{"compound": "Si(111):H (one H per top Si atom) plus 10.4 nm⁻² of extra H", "system": "recoil ejection of H from the surface, outermost H coordinated to 1 Si of the surface, one run after a 3.809 eV kick straight out along the normal, lateral cell area 1.15 nm², 0 K", "method": "r2SCAN molecular dynamics", "potential energy change at 2.11 fs [eV]": 1.18, "potential energy change at 4.92 fs [eV]": 2.63, "potential energy change at 9.26 fs [eV]": 3.27, "potential energy change at 14.45 fs [eV]": 3.49}
{"compound": "rearranged form of bare monoclinic HfO2(001), then modified (O replaced by 2 Br: 0.9 per nm²)", "system": "recoil ejection of HfBr from the surface, kick along the outward normal to the group HfBr as a whole with ligands that it shared with its neighbours, which has 4 Hf-O and 1 Hf-Br bonds to the surface and whose Hf lies 1.93 Å below the highest atom, 1.06 nm² cell at 0 K, one trajectory after a recoil of 22.05 eV", "method": "r2SCAN molecular dynamics", "potential energy change at 14.1 fs [eV]": 1.66, "potential energy change at 27.67 fs [eV]": 3.49, "potential energy change at 41.62 fs [eV]": 5.41, "potential energy change at 58.37 fs [eV]": 7.97, "potential energy change at 74.09 fs [eV]": 9.63, "potential energy change at 94.82 fs [eV]": 10.88}